Mg2Pt3Ga2 in R-3m, neutral C interstitial, 28-atom cell by HSE06 hybrid DFT -> D(E) averaged from about 0.4 eV below to about 0.4 eV above E_F 0.246 states/eV per atom
orthorhombic Sr2Au2Sb in Immm, Bi on the Sb site, doped with 25% bismuth by HSE06 hybrid DFT -> D(E) averaged from about 0.4 eV below to about 0.4 eV above E_F 0.396 states/eV per atom
MgRh2BiO6 in R3, neutral Rh-on-Bi antisite, 40-atom cell by SCAN (remark: doubtful: the average over energy may be far from the value at the Fermi level itself, and can even change the other way) -> D(E) averaged from about 0.4 eV below to about 0.4 eV above E_F 0.294 states/eV per atom
epsilon-Fe5Al8, Sc on the Al site (12-fold site), on 1 of 16 sublattice sites by BEEF-vdW -> D(E) averaged from about 0.4 eV below to about 0.4 eV above E_F 0.600 states/eV per atom, spin polarisation of the electronic states near the Fermi level -51.26 %, net μ_spin per cell 15.41 μ_B, largest atomic spin magnetic moment 1.946 μ_B
monoclinic Ti8C3N4 in C2/m, B on the C site (site 2 of 2), on 1 of 6 sublattice sites by GGA-PBEsol -> D(E) averaged from about 0.4 eV below to about 0.4 eV above E_F 0.329 states/eV per atom
orthorhombic HfMoN2 in Pnma by BLYP -> D(E) averaged from about 0.4 eV below to about 0.4 eV above E_F 0.283 states/eV per atom
NbFe4Pd in F-43m by DFT-LDA -> D(E) averaged from about 0.4 eV below to about 0.4 eV above E_F 1.121 states/eV per atom, spin polarisation of the electronic states near the Fermi level -13.44 %, largest atomic spin magnetic moment 1.696 μ_B
cubic YB6 in Pm-3m, P on the B site, on 1 of 48 sublattice sites by vdW-DF3-opt2 -> D(E) averaged from about 0.4 eV below to about 0.4 eV above E_F 0.139 states/eV per atom
hexagonal Sc5Si3 in P6_3/mcm, Cu on the Si site, on 1 of 12 sublattice sites by HISS -> D(E) averaged from about 0.4 eV below to about 0.4 eV above E_F 0.481 states/eV per atom
orthorhombic MnSn2SbO8 in Cmmm by r2SCAN meta-GGA -> D(E) averaged from about 0.4 eV below to about 0.4 eV above E_F 0.084 states/eV per atom, spin polarisation of the electronic states near the Fermi level 99.99 %, largest atomic spin magnetic moment 3.475 μ_B
TiNbAu in P4/nmm by GGA-PBEsol -> D(E) averaged from about 0.4 eV below to about 0.4 eV above E_F 0.879 states/eV per atom
delta′-Ti2N, Zr on the Ti site, on 1 of 20 sublattice sites by DFT-LDA -> D(E) averaged from about 0.4 eV below to about 0.4 eV above E_F 0.493 states/eV per atom
Nb2RhCo2 in P4/mbm, Ag substituting for Rh, 1 in 6 by r2SCAN+rVV10 -> D(E) averaged from about 0.4 eV below to about 0.4 eV above E_F 0.699 states/eV per atom
rhombohedral Co5Pt2Ni in R3m by GGA-PBEsol -> D(E) averaged from about 0.4 eV below to about 0.4 eV above E_F 1.168 states/eV per atom, spin polarisation of the electronic states near the Fermi level -59.78 %, largest atomic spin magnetic moment 1.829 μ_B
monoclinic WP2, Nb on the W site, on 1 of 12 sublattice sites by GGA-PBEsol -> D(E) averaged from about 0.4 eV below to about 0.4 eV above E_F 0.323 states/eV per atom
tetragonal MnPt4Co4 in I4/mmm by HSE06 hybrid DFT -> D(E) averaged from about 0.4 eV below to about 0.4 eV above E_F 0.377 states/eV per atom, spin polarisation of the electronic states near the Fermi level -0.86 %, largest atomic spin magnetic moment 4.175 μ_B